DFT results

With HSE06, we obtain for the Σ59 (7-13)[11-2] symmetric tilt grain boundary in diamond-cubic Si (remark: from thin grains and few k-points, so it can be tenths of an eV off) a theoretical forbidden gap of 1.33 eV, a highest occupied state energy referenced to the bulk valence-band maximum of 0.00 eV and a lowest unoccupied level relative to the bulk conduction band minimum of 0.19 eV.

With r²SCAN on HSE06 geometries, we obtain for Ge on Si's site in Si2N2O (Cmc21) (charge -1, spin 1/2, about C1 symmetry, nucleus: N with 2 Si at 1.69 to 1.70 Å and 1 Ge at 1.89 Å, 1.89 Å from the atom with the most spin) (remark: this charge is never the stable one) a ¹⁴N nuclear quadrupole coupling constant of -2.29 MHz and a N↑ − N↓ in the atom's Voronoi cell of 0.046 electrons.